DFT results

r²SCAN+rVV10 run on hydroxylated wurtzite ZnO(0001) (5.6 bridging OH/nm²), surface O atom (bonded to 2 H and Zn; donating an H bond to O, donating an H bond to S; 0.6 Å above the adsorbate-free surface's top heavy atom) beside reacted EtSH (split into C2H5S (on Zn) and H (on O)), adsorbate coverage of 0.92 per nm² (remark: the slab has an unscreened polarization field; other products may be lower) finished: distance from O to its nearest bonded H neighbour = 0.99 angstrom, max. O-H bond distance = 1.00 angstrom, O–Zn bond length = 2.05 angstrom, H···O distance as donor D in D–H···O = 1.67 angstrom, H···S distance as donor D in D–H···S = 2.18 angstrom
r²SCAN+rVV10 run on amorphous Al2O3 surface at a coverage of 7.2 OH per nm², surface O atom (bonded to 2 H and Al; donating an H bond to Cl; 0.1 Å below the adsorbate-free surface's top heavy atom) beside reacted SiMeCl3 (split into CH3Cl2Si (on O) and Cl (with no bond to the surface)), adsorbate coverage of 0.90 per nm² (remark: one small patch, and a learned potential made the glass; the surface is metastable, as it has a lower form; other products may be lower) finished: distance from O to its nearest bonded H neighbour = 0.96 angstrom, max. O-H bond distance = 1.02 angstrom, O–Al bond length = 1.88 angstrom, H···Cl distance as donor D in D–H···Cl = 1.88 angstrom
r²SCAN+rVV10 run on amorphous HfO2 surface at a coverage of 6.7 OH per nm², surface O atom (bonded to 2 H and Hf; donating an H bond to F; 0.4 Å above the adsorbate-free surface's top heavy atom) beside intact adsorbed WF6, adsorbate coverage of 0.84 per nm² (remark: one small patch, and a learned potential made the glass; partly dissociated, with a bond stretched by over 18%; a bond of the surface opens) finished: distance from O to its nearest bonded H neighbour = 0.96 angstrom, max. O-H bond distance = 0.99 angstrom, O–Hf bond length = 2.24 angstrom, H···F distance as donor D in D–H···F = 1.58 angstrom